Simulation summary

- rhombohedral GaGeSe (R-3m, No. 166), temperature: 300, carriers: electrons, doping: 19: r²SCAN electron drift mobility along the second-best axis at room temperature from AMSET 1016 cm²/Vs, Fröhlich scattering fraction for electrons in the impurity-free crystal at room temperature 95 %, polar optical phonon scattering rate of electrons in the pure crystal at room temperature 12.8 per ps, electron mobility at n = 10¹⁹ cm⁻³ and 300 K (AMSET) 537 cm²/Vs, electrical conductivity at an electron concentration of 10¹⁹ cm⁻³ and 300 K (AMSET) 860 S/cm, peak n-type thermoelectric power factor S²σ at room temperature along the most favorable axis, from AMSET 8.9 μW/(cm K²)
- triclinic Ag15InAl16Se24S8 (P1, No. 1), temperature: 300, carriers: electrons, doping: 19: r²SCAN electron drift mobility along the second-best axis at room temperature from AMSET 144 cm²/Vs, Fröhlich scattering fraction for electrons in the impurity-free crystal at room temperature 95 %, polar optical phonon scattering rate of electrons in the pure crystal at room temperature 47.7 per ps, electron mobility at n = 10¹⁹ cm⁻³ and 300 K (AMSET) 175 cm²/Vs, electrical conductivity at an electron concentration of 10¹⁹ cm⁻³ and 300 K (AMSET) 280 S/cm, peak n-type thermoelectric power factor S²σ at room temperature along the most favorable axis, from AMSET 6.2 μW/(cm K²)